We ran DFT-HSE06 on near-interface oxygen vacancy in a-HfO₂/a-InGaZn₄O₇ (0.6 Å into the amorphous InGaZn4O7 from interface 1) (remark: one site in one model; one charge is only metastable; the glass itself may hold the carrier; a nearby site is lower; a lower state of another sort isn't counted; includes a wider rearrangement of the stack; a lower structure may be missing; this method missed its lab check) and found that its Fermi level above the amorphous InGaZn₄O₇ VBM at which charge states +2 and +1 have equal formation energy is 3.43 eV and its Fermi level above the amorphous InGaZn₄O₇ VBM at which charge states +2 and 0 have equal formation energy is 2.98 eV.
When an O vacancy near the interface of amorphous Al2O3 on amorphous InGaZn4O7 (0.1 Å into the amorphous Al2O3 from interface 1, at a site bonded to 2 Al + 2 Zn) is calculated with DFT-HSE06 (remark: one site in one model; one charge is only metastable; a nearby site is lower; a lower state of another sort isn't counted; not converged with the cell's size; a lower structure may be missing; this method missed its lab check), the Fermi level above the amorphous InGaZn₄O₇ VBM at which charge states +2 and +1 have equal formation energy is 3.27 eV, the E_CBM(a-InGaZn₄O₇) − ε(+2/+1) is -0.80 eV, the Fermi level above the amorphous Al₂O₃ VBM at which charge states +2 and +1 have equal formation energy is 3.13 eV, the E_CBM(a-Al₂O₃) − ε(+2/+1) is 2.31 eV, the Fermi level above the amorphous InGaZn₄O₇ VBM at which charge states +2 and 0 have equal formation energy is 2.76 eV and the E_CBM(a-InGaZn₄O₇) − ε(+2/0) is -0.28 eV.